Calculated properties

aqueous cleavage of the Ti-N bond of Ti(OOH)(OH)2-NHTi(OH)3 (a cluster model of titanium nitride in peroxide) by HF2⁻, 3 extra explicit H2O, [etchant] = 1 M, incoming ligand coordinates to the metal first by r2SCAN-D4/SMD//B3LYP-D4 (remark: this method missed its lab check; the change with temperature is unreliable; a structure keeps a stray imaginary mode; rough, as its top isn't a saddle; the metal has fewer neighbors than in many solids, so may react far more easily than its film; the metal may hold too few waters; ωB97M-V's barriers on metals are below measured ones; forms with a further bridge, which can be much lower, were left out) -> log10 of the Eyring rate per bond in s⁻¹ (80 °C, 1 mol/L of etchant) 10.7
ordered Hf₀.₅Zr₀.₅O₂ [Pc, no. 7], complex formed by Hf-site Sc and O-site N, polar orthorhombic phase, Hf and Zr in alternate (001) planes, charge +3, spin 1/2, on the O site with 2 Hf and 1 Zr at a mean 2.11 Å, about C1 symmetry, nucleus: O with 2 Hf at 2.12 to 2.21 Å and 2 Zr at 2.14 to 2.30 Å, 2.53 Å from the atom with the most spin by DFT-HSE06 -> net p spin on the atom (in its PAW sphere) 0.014 electrons